First-principles data

Calculations on SrCoIn in Pnma with OFR2 yield a density of states within about 0.4 eV of the Fermi energy of 1.107 states/eV per atom.